Calculated properties

compound, symmetry, case, functional, remark, enthalpy relative to the P42/mnm structure [meV/atom]
carbon disulphide, P6_3/mmc, at 1.5 GPa, r²SCAN-L, doubtful: it includes the strain energy of another functional's geometry, 1451
carbon diselenide, P4_2/mnm, "P = 2 GPa, starting from P41212", r²SCAN+D3(BJ), -, -3.70
carbon ditelluride, Cmce, at 2 GPa, PET-MAD-S 1.6 (machine-learned potential), doubtful: it includes the strain energy of another functional's geometry, -57.66